Computed values

[DFT (r2SCAN)] Nb6WAl (Amm2, no. 38): Im ε_inter at ħω = 0.5 eV = 109, Im ε_inter at ħω = 0.75 eV = 72, Im ε_inter at ħω = 1 eV = 62, Im ε_inter at ħω = 1.25 eV = 53, Im ε_inter at ħω = 1.5 eV = 46, Im ε_inter at ħω = 2 eV = 28
[DFT (r2SCAN)] Ba4IrAg2 (C2/m, no. 12): elastic modulus c44 = 13.7 GPa, elastic modulus c55 = 11.9 GPa, elastic modulus c66 = 12.9 GPa, elastic modulus c15 = -1.4 GPa, elastic modulus c25 = 0.2 GPa, elastic modulus c35 = -1.9 GPa
[DFT (r2SCAN)] LaAu5Ga3 (Cmcm, no. 63): electric field gradient V_zz at La = 3.83 ×10²¹ V/m², quadrupole asymmetry parameter for lanthanum = 0.81, size of the La NMR quadrupolar coupling C_Q = 19.1 MHz, highest-frequency La NQR line = 3.80 MHz
[DFT (r2SCAN)] CrNi3Ir (P2_1/m, no. 11): mean Bader basin volume V_Bader of Cr = 10.1 Å³, mean Bader basin volume V_Bader of Ni = 10.7 Å³, mean Bader basin volume V_Bader of Ir = 16.6 Å³